Calculated properties

## dissociation of adsorbed Si$_{3}$H$_{8}$ into adsorbed SiH$_{3}$SiHSiH$_{3}$ and adsorbed H on the Si-terminated (011) surface of MnP-type RhSi (b < a < c setting) precovered with 10.1 F per nm², periodic surface cell of 1.58 square nanometres
RPBE//rev-vdW-DF2 results
remark: the layer has a lower arrangement that the search missed; the surface itself rearranges; counts from the reactant's rearranged layer; the top may be too high, as its layer is in a higher form than the reactant's; may include a further rebuilding of the surface; the clean surface was searched harder than the layer; DFT didn't follow the whole path; it binds differently on the clean surface
TS energy shift, covered minus clean surface, gas-referenced: 0.14 eV

## clean (111)A surface of InP with 2×2 reconstruction, reaction H2O(g) → OH* + H* (dissociative adsorption; OH goes to the In atom and H to the P atom) at two bonded surface atoms (bare In and bare P), 1.80 nm² simulation cell
r²SCAN+rVV10 results
interatomic distance of the newly created O-In bond in the reaction product: 2.03 Å
interatomic distance of the newly created H-P bond in the reaction product: 1.42 Å

## perovskite BaTiO3 with 4 Pb for Ba in 8 formula units, one quasi-random cell, stress-free, space group P42mc, pseudocubic axes a ≤ b ≤ c, single domain at 0 K and fixed strain
LDA results
remark: the same calculation in r2SCAN+rVV10 missed its lab check; the cell is polar, so this may be a frozen ferroelectric's response
orientationally averaged static dielectric constant: 184
ε$_{a}$(0): 257
total (electronic + ionic) dielectric constant along b: 257
ε$_{c}$(0): 37.7

## monoclinic HfO$_{2}$, Sn replacing Hf next to C replacing O, at the O site with 3 Hf neighbors (average distance 2.08 Å), spin moment 2 μB in the 0 charge state and 1 μB in the -1 charge state, with the -1 charge state in a metastable structure
DD-r²SCAN results
remark: one charge is never the lowest (negative U); the spin is unsure
(0/−1) level relative to the valence band maximum: 3.67 eV
(0/−1) level's depth below the conduction band minimum: 2.91 eV

## the reaction Ir(hfac)(CO)2* → Ir(hfac)(CO)* + CO* on Ir(111) precovered with 7.4 Si per nm², 1.61 nm² cell, hfac: hexafluoroacetylacetonate
harmonic transition-state theory on RPBE//rev-vdW-DF2 results
remark: the surface itself rearranges; the barrier may be too high, as the path starts above the reactants' lowest state; may be too fast, as any rise to the separated fragments isn't counted
base-10 logarithm of the forward reaction rate constant in s⁻¹ at 200 °C: -1.4
base-10 logarithm of the forward reaction rate constant in s⁻¹ at 300 °C: 1.4
base-10 logarithm of the forward reaction rate constant in s⁻¹ at 400 °C: 3.3

## amorphous 5:1:6 indium-gallium-zinc oxide, O atom (bonded to 2 In and 1 Zn; to 2 In and 2 Zn without the defect; 2.98 Å from the defect) at an O vacancy holding one H (charge +1; as H on metal; the missing O was bonded to 1 In and 2 Zn; nearest metals Zn at 1.9 Å, Zn at 2.0 Å, In at 2.3 Å, Zn at 2.8 Å and Zn at 3.1 Å)
r2SCAN results
remark: such values missed their lab check; a learned potential made the glass; includes a lasting rearrangement of the glass; the sign means little, as η is near 1
¹⁷O quadrupole coupling C_Q (eQV_zz/h): 4.42 MHz
η (EFG): 0.93

## elementary step OC(O)CHC(O)O* + * → OC(O)CHCO* + O* on Pt(111)
harmonic transition-state theory on RPBE//rev-vdW-DF2 results
base-10 logarithm of the forward reaction rate constant in s⁻¹ at 200 °C: 3.2
base-10 logarithm of the forward reaction rate constant in s⁻¹ at 300 °C: 4.9
base-10 logarithm of the forward reaction rate constant in s⁻¹ at 400 °C: 6.2
log10 of the reverse rate constant in s⁻¹ at 300 °C, per site at unit coverages: 3.6

## parallel bilayer of GaSe-type AlSe on HfSe2 sliding from AbC AbbA to AbC BccB stacking, site letters run upward, cations lowercase and anions uppercase, layers constrained to equal in-plane lattice constants
LDA results
remark: not checked against measurements
peak interlayer shear stress (out of AbC AbbA stacking): 451 MPa